DFT results

Compound, Symmetry, Case, Theory, Remark, Result
reaction ScCp3* → Sc(cyclo[CCHCHCHCH])Cp2* + H* on Al/Sc-terminated Al3Sc(111) precovered with 2.5 CH3CH(CH2)CH3 per nm², -, surface cell area 2.03 nm², RPBE//rev-vdW-DF2, -, "TS energy shift, covered minus clean surface, gas-referenced 0.77 eV"
burnt lime, Fm-3m, [111] tensile deformation with full transverse and shear relaxation, r²SCAN, past the first instability in r2SCAN, E_strain at tensile strain ε = 20% 334.9 meV atom⁻¹; E_strain at tensile strain ε = 22.5% 419.3 meV atom⁻¹; E_strain at tensile strain ε = 25% 511.2 meV atom⁻¹; E_strain at tensile strain ε = 27.5% 609.7 meV atom⁻¹; E_strain at tensile strain ε = 30% 714.2 meV atom⁻¹; E_strain at tensile strain ε = 32.5% 823.8 meV atom⁻¹
ferroelectric lithium metatantalate, -, interstitial As (As(i)), r²SCAN with HSE06 band edges, a lower state may be missing; an unsure finite-size correction; the host's gap is unsure; the guest may have taken a host atom's site, E(3+/5+) - E_VBM 2.90 eV; E_CBM - E(3+/5+) 2.53 eV
α-aluminum(III) oxide, -, "interstitial Co (Co(i)), charge +1, spin 1, about S6 symmetry, nucleus: O with 4 Al at 1.88 to 2.03 Å and 1 Co at 2.05 Å, 2.05 Å from the atom with the most spin, mean of 6 alike", PBEsol on HSE06 geometries, -, Fermi contact hyperfine coupling a_iso of ¹⁷O -20.5 MHz; ¹⁷O anisotropic hfi parameter (A∥ − a)/2 -4.70 MHz; nuclear quadrupole coupling constant of ¹⁷O 1.68 MHz; Voronoi spin population of the atom 0.042 electrons
SiO2 on (001)-oriented Si0.5Ge0.5 strained to match the silicon lattice, -, Si atom (bonded to 3 O at 1.63 to 1.65 Å and 1 Si at 2.41 Å; 1.5 Å from the defect's centre; 1.3 Å into the amorphous SiO2 from the interface) at an O vacancy (charge 0; 2.7 Å into the amorphous SiO2 from the interface) in a stack, r²SCAN ΔSCF on HSE06 geometries, atoms' shifts narrowly missed their lab check; one small model of the interface; the alloy is an ordered stand-in; the frozen core made Si's shifts 12% too large in test molecules, "EB(Si 2p, with defect) − EB(Si 2p, same atom without defect) -0.69 eV"
reaction Ir(C2H4)2(Cp)* → Ir(C2H4)2* + (Cp)* on Ir(211) precovered with 5.5 H per nm², -, surface cell area 1.82 nm², harmonic transition-state theory on RPBE//rev-vdW-DF2, "the barrier may be far too high, as the path may not begin at the reactant's lowest pose; may be too fast, as any rise to the separated fragments isn't counted", "log10 of the reactive sticking coefficient at 300 °C, neglecting site blocking by the layer -17.9"
MoC, P-6m2, "Na migration by the vacancy mechanism, on Mo's site, paired with a vacancy of Mo", PBEsol on r²SCAN geometries, not checked against measurements; activation energies built on it missed their lab check, "Em in the (001) plane 3.80 eV; Em (3D), upper bound 4.23 eV; E_saddle,max (solute hops) − E_min (solute–vacancy pair) 1.66 eV"
RhCl3(ads) → RhCl2(ads) + Cl(ads) on Rh(111) at a H precoverage of 11.9 nm⁻², -, surface cell area 1.01 nm², harmonic transition-state theory on optB88-vdW//rev-vdW-DF2, "the same calculation in rev-vdW-DF2 missed its lab check on clean surfaces' barriers; may be too fast, as any rise to the separated fragments isn't counted", "log10 k_fwd (s⁻¹) at 200 °C 9.8; log10 k_fwd (s⁻¹) at 300 °C 10.3; log10 k_fwd (s⁻¹) at 400 °C 10.7; log10 of the reactive sticking coefficient at 300 °C, neglecting site blocking by the layer 0.0"